Compound	Space group	Case	Method	Remark	Result
gas-phase dissociative ionization e⁻ + NbCl4(SMe) → NbCl4 + SMe⁺ (rearranged) + 2 e⁻	-	-	B2GP-PLYP-D3(BJ)//ωB97X-D3(BJ)	not checked against measurements	0 K thermochemical limit for the reaction 10.20 eV
elementary step *CH3CHC → *CH2CHC + *H on the Si/Ti-terminated (131) facet of TiSi2 (C54 structure, a < b < c)	-	-	rev-vdW-DF2	-	stretched C-H bond length in the TS geometry (bond breaking) 1.62 Å; modulus of the imaginary harmonic frequency of the transition structure on a rigid slab 798 1/cm; net adsorbate charge at the transition state from Bader analysis -1.72 e; ZPE difference between transition state and initial state -0.15 eV
polar Pca2₁ phase of ZrO2 with 6.25 cat.% Nd and compensating vacancies on 1.56% of O sites	-	lattice-matched to the polar phase's (111) plane under -2% biaxial strain, own minimum-energy orientation, cation disorder from a single Zr30Nd2O63 SQS	HSE06 on r2SCAN+rVV10 geometries	not checked against measurements	ΔE relative to the polar Pca2_1 film -0.6 meV per formula unit
diamond-cubic Ge	Fd-3m	As on Ge's site next to a vacancy of Ge, at the measured lattice, charge 0, spin 1/2, about Cs symmetry, nucleus: As with 3 Ge at 2.48 Å, part of the defect, 3.62 Å from the atom with the most spin	r2SCAN on HSE06 geometries	probably depends on the cell's size; sensitive to the k-mesh; rough, as it's sensitive to the k-mesh; the isotropic part lacks core polarization; in a test radical the isotropic part was over 25% off the all-electron value	isotropic hyperfine coupling to arsenic-75 13.0 MHz; axial component T of the As-75 hyperfine tensor (A∥ = a_iso + 2T) -0.91 MHz
Σ59 (7-13)[11-2] symmetric tilt grain boundary in fcc Au	-	-	r2SCAN + Landauer transport	this method missed its lab check; a lower structure may exist	resistance-area product 0.238 fΩ m²; 1 − T̄ (T̄ = mean electron transmission probability) 17.5 %; area-normalised Landauer conductance, G/A 0.7336 ×10¹⁵ S/m²
amorphous In-Zn-O with In:Zn = 2:1	-	O atom (neighbours In at 2.06 Å (which has 5 O), In at 2.08 Å (5 O), In at 2.09 Å (4 O); 2.54 Å from the defect) at an O vacancy with one H 3.3 Å away (charge -1; as H on metal; the missing O was bonded to 3 In and 1 Zn; the metals nearest to the vacant site are In at 1.8 Å, In at 1.9 Å, In at 2.0 Å, In at 3.4 Å and In at 3.5 Å)	r2SCAN	such values missed their lab check; a learned potential made the glass; metals trap two of the electrons, and in HSE06 such forms are almost never as stable as charge +1	¹⁷O QCC (C_Q) 5.29 MHz; ηQ 0.16
amorphous GeSe	-	reaction Ge-Ge + CH3OH → Ge-OCH3 + H-Ge of one molecule with one Ge-Ge bond, at one 2.55 Å bond picked for a low transition state, with the attacked Ge bonded to 1 Se and 3 Ge, and the leaving Ge to 3 Se and 1 Ge at angles of 110°, 110° and 127° to the bond	transition-state theory on r2SCAN+rVV10	not checked against measurements; a learned potential made the glass; other bonds change too; may be several orders of magnitude too high; the highest of 2 saddles; a higher saddle may lie on the way; no tunnelling or back reaction	lg k at 25 °C (rate constant k in s⁻¹, reactant molecule already beside the bond) 4.2; log₁₀ k_eff (effective rate per bond in s⁻¹, equilibrium with 1 bar gas, 25 °C) -15.8
MgZn7Se8	F-43m	Ir on Zn's site, an ordered alloy, on the 4b site with 4 Se neighbours at a mean 2.47 Å	r2SCAN	the spin is unsure	local magnetic moment on the Ir atom in charge state 0, within its PAW sphere 1.80 μ_B; local magnetic moment on the Ir atom in charge state -1, within its PAW sphere 1.32 μ_B
zinc oxide (ZnO)	-	Nb replacing Zn, lowest-energy structure taken separately for each charge	HSE06	not checked against measurements	ΔEf (q = +3, EF = E_VBM) at a hydrostatic volume change ΔV/V0 = -1.5% 255 meV; ΔEf (q = +3, EF = E_VBM) at a hydrostatic volume change ΔV/V0 = +1.5% -255 meV; formation energy at -2% (001) biaxial strain relative to the unstrained crystal, charge state +3, Fermi level at the valence band maximum 521 meV; formation energy at +2% (001) biaxial strain relative to the unstrained crystal, charge state +3, Fermi level at the valence band maximum -556 meV; formation energy relative to the unstrained crystal at -1% strain under [100] uniaxial stress, charge +3, Fermi energy at the valence band edge 126 meV; formation energy relative to the unstrained crystal at +1% strain under [100] uniaxial stress, charge +3, Fermi energy at the valence band edge -29 meV
substitutional Cu at the Ru site of the Σ5 (210)[001] symmetric tilt grain boundary in CsCl-type RuAl	-	Ru substitutional site, 1.5 Å off the boundary plane, 1 solute/1.19 nm²	r2SCAN	not checked against measurements	solute binding energy relative to a substitutional site in bulk RuAl, negative if bound 0.21 eV
gallium phosphide (GaP)	-	Sn replacing P, charge 0, spin 1/2, about C1 symmetry, nucleus: P with 4 Ga at 2.34 to 2.37 Å, 3.94 Å from the atom with the most spin	r2SCAN on HSE06 geometries	the isotropic part lacks core polarization	³¹P isotropic hyperfine interaction a_iso 43.4 MHz; ³¹P anisotropic hyperfine coupling constant b (A∥ = a + 2b) 18.8 MHz
As substituting for Si near the interface of SiO2 on Si3N4	-	distance to interface 2 = 1.1 Å, in a-SiO2, nearest neighbors 1 × N, 3 × O	HSE06	one site in one model	net spin moment of the cell at charge 0 1 μ_B; As–O bond length, the shortest bond of the As atom, in charge state 0 1.739 Å; IAO-based partial atomic charge on As at total charge 0 1.57 e; largest atomic Hirshfeld spin population, on As, charge state 0 0.43 μ_B
GaAl7N8	Cm	Mn on Ga's site, an ordered alloy	DD-RSH-CAM	-	closest manganese–nitrogen distance, charge state +3 1.88 Å; off-center displacement of Mn (charge state +3) 0.04 Å; closest manganese–nitrogen distance, charge state +2 1.86 Å; off-center displacement of Mn (charge state +2) 0.02 Å; closest manganese–nitrogen distance, charge state +1 1.91 Å; off-center displacement of Mn (charge state +1) 0.05 Å
amorphous Ga-Zn-O with Ga:Zn = 1:2	-	O atom (neighbours Ga at 1.83 Å (which has 4 O), Ga at 1.83 Å (4 O), Zn at 2.00 Å (5 O)), defect-free, melt-quenched sample 4	HSE06 ΔSCF on r2SCAN geometries	not checked against measurements; a learned potential made the glass	O 1s core-level shift (CLS) from the mean O binding energy in the pristine film 0.17 eV
an extra Ti atom in amorphous AlN	-	mean over cells' lowest sites	PBEsol on r2SCAN geometries	not checked against measurements; a learned potential made the glass; this method may prefer other sites; an electronic state is unsure	(0/+) thermodynamic transition level above the valence band edge 1.84 eV
reaction [Zr(OH)4(H2O)2] + C4H6O4 ⇌ [Zr(C4H4O4)(OH)2(H2O)2] + 2 H2O in aqueous solution	-	ligand, in any protonation state: succinate	PBE0-D3(BJ)/SMD//B3LYP-D4 with no outer waters	not checked against measurements, and ωB97M-V/SMD's mean absolute error on binding constants is 9.3 log units	log10(Keq) at T = 25 °C 7.2